[revTPSS] LiCu4PBi2 (P4/mmm): density of states within about 0.2 eV of the Fermi energy = 0.306 states/eV per atom